Simulation summary

PBEsol gives BaAl2S4 (I422) (remark: doubtful) an electron effective mass of 0.62 m_e.

r2SCAN+D3(BJ) predicts that a 2D sheet of HfTeSe₄ (#12) (thickness of 3 layers) (remark: doubtful) has an electron effective mass of 0.15 m_e.

r2SCAN gives BeMg₃C₂ (#224) an electron effective mass of 0.26 m_e.

HSE06 predicts that Al2S2Te (I41md) has an electron effective mass of 0.50 m_e.

HLE16 gives CaSr₂O₃ (#164) an electron effective mass of 0.67 m_e.

rev-vdW-DF2 predicts that a 2D sheet of PtSn₂S₆ (#12) (1 layer thick) has an electron effective mass of 0.78 m_e.

r2SCAN predicts that Zr₄Y₃LaO₁₄ (#166) has an electron effective mass of 0.78 m_e.

PBEsol gives Li6S2Se (I4/mmm) (remark: doubtful) an electron effective mass of 0.39 m_e.

r2SCAN gives SnSrO₂ (#59) (remark: doubtful) an electron effective mass of 0.68 m_e.

r2SCAN+rVV10 predicts that HfSi₃O₈ (#71) has an electron effective mass of 0.84 m_e.

GLLB-SC gives Ca₂GeS₄ (#70) an electron effective mass of 0.67 m_e.

r2SCAN+rVV10 predicts that a sheet of In3GaSe4 (Cm) (1 layer) has an electron effective mass of 0.19 m_e.

r2SCAN+SOC predicts that Cu2TeSe3 (Cc) has an electron effective mass of 0.52 m_e.

WC gives Cd2HgZn3Te6 (P31m) an electron effective mass of 0.05 m_e.

LDA gives Ca2HgI4 (R-3m) an electron effective mass of 0.83 m_e.

HSEsol predicts that In2S3 (Cmc21) has an electron effective mass of 0.19 m_e.